DFT results

1. In4GaAl3N8 (Pm), Cd substituting for In (site 2 of 4), 1 in 8: SevenNet-0 (machine-learned potential) substitution energy 1.4 eV
2. SbAsO3 (P2_1/c): r²SCAN+rVV10 (remark: doubtful: it includes the strain energy of another functional's geometry) formation energy -1.4 eV per atom
3. Sn7C (P-4m2): LDA calculated band gap 0.0 eV
4. C15 NbCr2 (Fd-3m), Si incorporated on the Cr sublattice, 1/16 substitution: r²SCAN density of states within about 0.4 eV of the Fermi level 0.884 states/eV per atom
5. Rb2PtTe2(100) surface (Immm), 10.0 Å thin film: BEEF-vdW (remark: doubtful: it includes the strain energy of another functional's geometry) surface energy 0.6 J/m²
6. Ba2Sr2Pd (P4/mmm): HISS density of states within about 0.4 eV of the Fermi level 0.675 states/eV per atom
7. Cs2Hg3I8 (Cm), neutral vacant I site (site 2 of 5), 26-site supercell, all Δμ = 0 relative to the elemental phases: HSE (remark: doubtful: it includes the strain energy of another functional's geometry) formation energy 1.8 eV
8. MgRh2Si (Cmcm): HISS density of states within about 0.4 eV of the Fermi level 0.330 states/eV per atom
9. TiW3(110) surface (Fm-3m), 4.4 Å thin film: HSE density of states within about 0.2 eV of the Fermi level 0.891 states/eV per atom
10. Cs2CoS2F (P-3m1), neutral Co-on-S antisite, 24-atom cell, from the pure elements: r²SCAN+rVV10 (remark: doubtful: it includes the strain energy of another functional's geometry) formation energy 2.7 eV
11. Na2ZnGe2Se6 (Fmmm), As incorporated on the Se sublattice (2-fold site), 1/24 substitution: PBEsol+D3 (remark: doubtful: it includes the strain energy of another functional's geometry) substitution energy 1.7 eV
12. TiV2, film with its surfaces parallel to the (110) planes, about 9 Å thick, with zirconium in place of the outermost titanium: r²SCAN density of states within about 0.2 eV of the Fermi level 1.568 states/eV per atom